crystal; space group; method; remark; energy of mixing from K3GaH6 and Na3GaH6 in the Fm-3m structure [meV/atom]
KNa2GaH6; Fm-3m, cubic; HSE12s; doubtful: the cell and its end members may not have kept one structure; 114.0